Calculated properties

formula; space group; system; functional; remark; result
LaPtAuAl2; -; (100)-oriented film, film thickness ~9 Å, plane indexed on the ordered lattice, Mg replacing the outermost Al atoms; DFT-PBEsol; -; density of states within about 0.2 eV of the Fermi energy 0.656 states/eV per atom
In4Ga3BSb8; #156; -; DFT (r2SCAN); -; "density 5.630 g/cc; average nearest-neighbor distance 2.598 Å; a 8.787 Å; c lattice constant 7.294 Å; mean bond length at the B site for 4-fold coordination 2.397 Å; mean bond length at the Ga site for 4-fold coordination 2.719 Å"
fluorite americium dioxide; -; N replacing O, 1 of 16 replaced; DFT (r2SCAN); -; ΔE_sub 4.20 eV
PZT 50/50; #8; Sb replacing Zr, 1 of 4 replaced; PET-OMat-S (machine-learned potential); -; ΔE_sub 6.27 eV
GaAlP2; #166; -; hybrid DFT (HSE06); doubtful: it includes the strain energy of another functional's geometry; ΔHf -0.40 eV/atom
Ir2Co3PtAl2; Pmmm; -; DFT (r2SCAN); -; "density of states within about 0.4 eV of the Fermi energy 0.558 states/eV per atom; spin polarisation of the electronic states near the Fermi level -43.12 %; largest single-site spin moment (m_max) 1.968 Bohr magnetons"
Ni2InSn2; -; (100) film, about 9 Å thick ({100} on the underlying tetragonal axes); hybrid DFT (HSE06); -; density of states within about 0.2 eV of the Fermi energy 0.314 states/eV per atom
Zn2Cr3GaSe8; #166; neutral missing Cr atom, cell size N_atoms = 28; DFT-PBEsol; "not the ground state; doubtful: the moment doesn't fit the electron count, so bands are partly filled on this k-mesh"; "net spin magnetisation per cell 12.7 Bohr magnetons; largest single-site spin moment (m_max) 2.834 Bohr magnetons"
orthorhombic europium trifluoride; -; (100) surface plane, film thickness 9.9 Å; hybrid DFT (HSE06); -; electron affinity 4.42 eV
PtNi2Si3; #160; (11-20) surface plane, film thickness 5.6 Å; DFT (r2SCAN); -; "average nearest-neighbor distance 2.278 Å; smallest interatomic separation 2.154 Å"
YPtGa4; #63; -; hybrid DFT (HSE06); doubtful: it includes the strain energy of another functional's geometry; ΔHf -0.77 eV/atom
MgY2Ag; -; (110)-oriented film, thickness ~10 Å, Cu replacing the outermost Ag atoms; hybrid DFT (HSE06); -; density of states within about 0.2 eV of the Fermi energy 0.761 states/eV per atom
MgCd4Se2Te3; #160; (11-20) surface plane, film thickness 8.9 Å; HSE03; doubtful: it includes the strain energy of another functional's geometry; specific surface energy 0.25 J/m^2
Ni3Cu7; #12; -; hybrid DFT (HSE06); doubtful: it includes the strain energy of another functional's geometry; ΔHf 0.09 eV/atom
CrAlSe3; #11; atomically thin sheet, N = 2 layers; HISS; -; valence band maximum below the vacuum level 6.48 eV
BaMg4Pd; Pmma; -; DFT-PBEsol; -; density of states within about 0.4 eV of the Fermi energy 0.590 states/eV per atom
Ca2RhGeSn; #12; (010) surface plane, film thickness 6.6 Å; PET-MAD-S 1.6 (machine-learned potential); -; specific surface energy 1.06 J/m^2
FeCo2Pt; #119; (100) surface plane, film thickness 5.4 Å; DFT-PBEsol; -; workfunction 4.92 eV
strontium zinc oxide; #166; (11-20) surface plane, film thickness 3.8 Å; DFT-PBEsol; -; electron affinity 2.31 eV
SrCoGe2O6; #15; (001) surface plane, film thickness 7.9 Å; HSE12; -; calculated bandgap energy 4.66 eV
HfZr3N2; #164; neutral Zr self-interstitial, 36-atom cell, chemical potentials of the pure elements; hybrid DFT (HSE06); doubtful: it includes the strain energy of another functional's geometry; E_form 6.04 eV
Y3CoTe; P21/m; (010) surface, 3.9 Å film; DFT-PBEsol; -; "average nearest-neighbor distance 2.533 Å; vertical distance between the film's topmost and bottommost nuclei 2.724 Å; smallest interatomic separation 2.171 Å"
Nb4Ir5Zn; #123; -; MACE-MPA-0 (machine-learned potential); -; ΔHf -0.47 eV/atom
Ti2Ag; #139; Re replacing Ti, 1 of 18 replaced; hybrid DFT (HSE06); -; density of states within about 0.4 eV of the Fermi energy 0.584 states/eV per atom
Ti5FeN6; C2/m; -; hybrid DFT (HSE06); not the ground state; magnetic moment 0.39 Bohr magnetons per atom
FeCo2Ni2; #107; (110) surface plane, film thickness 3.5 Å; DFT (r2SCAN); -; "density of states within about 0.2 eV of the Fermi energy 0.884 states/eV per atom; spin polarisation of the electronic states near the Fermi level -68.01 %; largest single-site spin moment (m_max) 3.277 Bohr magnetons"
MoPd2; R-3m; (0001) surface, 20.2 Å film; rVV10; -; specific surface energy 1.36 J/m^2
InGaZnO4; R3m; Rh substituting for Zn, 1 in 7; hybrid DFT (HSE06); doubtful: it includes the strain energy of another functional's geometry; ΔE_sub 3.66 eV
CeTeCl; #129; (100) surface plane, film thickness 4.4 Å; DFT (r2SCAN); -; largest single-site spin moment (m_max) 0.960 Bohr magnetons
FeB4; P63/mmc; Al substituting for B (7-fold site), 1 in 32; DFT (r2SCAN); -; "density of states within about 0.4 eV of the Fermi energy 0.238 states/eV per atom; spin polarisation of the electronic states near the Fermi level -15.47 %"
Y3PdZn3Si2; #157; neutral missing Zn atom, 27-atom cell, chemical potentials of the pure elements; DFT (r2SCAN); -; E_form 1.60 eV
potassium niobium oxide; #148; (10-11) surface plane, film thickness 9.1 Å; HSEsol; -; electron affinity 1.50 eV